Task: estimate the rev-vdW-DF2 result for ordered TiS₁.₅Se₀.₅ (space group P3m1).
Answer: formation energy -1.38 eV/atom

Q: What does rev-vdW-DF2 give for ordered GeS₀.₅Se₀.₅ (space group Pmn2₁) (+1.5% biaxial strain in the (010) plane) (remark: doubtful)?
A: The hole mass (harmonic mean over directions) is 0.589 m_e.